- gaseous Si(vinyl)⁻, triplet, anion of: vinylsilicon: ωB97X-D3(BJ) central atom–ligand distance d(Si–C) 1.889 Å
- first intermediate in the aqueous cleavage of the Si-C bond of Si(OH)3-CH(SiH3)2 (a cluster model of SiC or SiCO) by acid hydrolysis with H3O⁺, 3 further explicit waters, etchant at 1 mol/L, dissociative path; at this point: with the bond whole: B3LYP-D4/C-PCM d(Si–C) for the bond to the leaving group 2.291 Å